DFT (PBE) predicts that a fluorine-on-oxygen substitution (FO) (next to 3 Mg and 1 Zn) in ZnMgO<sub>2</sub> (No. 156) (1-in-18 replacement) has a length of lattice vector a of 3.319 Å, a lattice constant c of 5.243 Å, an average bond length at the dopant site (4 nearest neighbors) of 2.192 Å and a change in average atomic volume of 1.873 %.
DFT (PBEsol) predicts that Bi<sub>2</sub>Si<sub>3</sub>O<sub>9</sub> (No. 176) has a length of lattice vector a of 6.799 Å and a lattice constant c of 9.597 Å.